DFT results

## ordered Mg0.2Hg0.4Cd0.4Te (100) (space group I-4m2)
r2SCAN+rVV10 results
surface energy: 0.35 J/m²

## skutterudite Rh2Ge3S3 (10-11)
r²SCAN results
surface energy: 0.99 J/m²

## Nb-Mn-Fe compound Nb2MnFe3 (space group P6_3/mmc), (0001)-oriented surface
r²SCAN results
surface energy: 2.55 J/m²

## tantalum zinc boride (Ta4ZnB) (space group P4/nbm), (332)-oriented surface
r²SCAN results
surface energy: 2.91 J/m²

## scandium magnesium carbide (Sc6Mg2C) (space group Fm-3m), (100)-oriented surface
r²SCAN results
surface energy: 1.17 J/m²

## Ti-Ir-Zn compound TiIrZn (space group P6_3/mmc), (21-30)-oriented surface
r²SCAN results
surface energy: 1.89 J/m²

## KGeSb (0001) (space group P6_3mc)
r²SCAN results
surface energy: 0.42 J/m²

## PdGa3(NO2)4(NO3)16 (space group C2), (111) surface
r2SCAN+rVV10 results
remark: perhaps lowered by a distortion
surface energy: 0.27 J/m²